* Ru(0001), with a quarter layer of O in hcp hollows (2×2), bis(ethylcyclopentadienyl)ruthenium adsorbed on a full inhibitor layer of aniline (bound by aniline → C6H6N* + ½ H2; 4.0 per nm²), less one molecule per cell,, 1.76 nm² cell: r²SCAN+rVV10 shortest hydrogen–ruthenium distance, from the molecule to the surface 2.82 angstrom, precursor Ru height above the top non-hydrogen atom of the undisturbed layer -0.8 angstrom, net molecular charge in the adsorbed state (Bader partitioning) -0.03 e